DFT results

[PBEsol] hexagonal FePtSb (space group P-62m): net magnetic moment = 0.89 μB/atom
[PBEsol] tetragonal Mn3FeNi4 (space group P4/mmm), -1% biaxial strain in the (001) plane: strain normal to the (001) plane = 1.668 %
[MACE-MPA-0 (machine-learned potential)] monoclinic Pt2RuNiSi4 (space group Pm): shear modulus (Hill average) = 77.50 GPa, Young's modulus (Hill average) = 203.3 GPa, Poisson's ratio (Hill average) = 0.311, longitudinal speed of sound in a polycrystal = 5.414 km/s, transverse speed of sound in a polycrystal = 2.833 km/s, elastic Debye temperature = 389.3 K
[LDA] InGa2As3 (space group P3m1): formation energy = -0.26 eV/atom
[MACE-MPA-0 (machine-learned potential)] trigonal GeSiCSn (space group P3m1), -3% biaxial strain in the (0001) plane: energy relative to the unstrained cell = 20.18 meV/atom, mean in-plane stress, positive in tension = -5.880 GPa
[PBE] orthorhombic SnGe2SiO8 (space group Pmmm), +0.75% biaxial strain in the (001) plane: lowest optical phonon at the zone centre (negative if imaginary) = 118.4 cm⁻¹
[rSCAN] orthorhombic VNiAg (space group Imm2): density of states at the Fermi level = 0.702 states/eV per atom, mean Fermi velocity = 3.299 10⁵ m/s
[PET-OMat-S (machine-learned potential)] monoclinic PtCo3Ge2Si2 (space group Pm), +1% uniaxial strain along [001]: volume = 13.5 Å³/atom